Computed values

At the M06-SX level, Fr2AsCl5 (space group #107) shows a calculated minimum direct band gap of 4.690 eV. At the hybrid DFT (HSE06) level, CuAgHgSnS4 (space group #82) (+2.25% (001) biaxial strain) shows a calculated minimum direct band gap of 0.755 eV, a ΔE vs. the undeformed cell of 4.238 meV per atom and a mean in-plane stress (negative in compression) of 1.361 GPa. At the hybrid DFT (HSE06) level, InAlSb2 (space group P3m1) shows a calculated minimum direct band gap of 1.057 eV. According to LAK, Ga4N3P (space group #6) (fixed Al4N3P cell) has a calculated minimum direct band gap of 0.530 eV. According to hybrid DFT (HSE06), MgZn3S3Te (space group P3m1) has a calculated minimum direct band gap of 1.441 eV and a directionally averaged hole effective mass (harmonic mean) of 0.328 mₑ. At the hybrid DFT (HSE06) level, ScAgS2 (space group #5) shows a calculated minimum direct band gap of 2.830 eV. At the GW (G0W0 from HSE06) level, InGaSTe2 (space group #9) (-0.5% (001) biaxial strain) shows a calculated minimum direct band gap of 2.521 eV. According to hybrid DFT (HSE06), zircon-type HfSiO4 (+1.5% uniaxial deformation along [001]) has a calculated minimum direct band gap of 7.635 eV, a ΔE vs. the undeformed cell of 2.990 meV per atom and a stress along the uniaxial loading direction (positive for tension) of 5.843 GPa.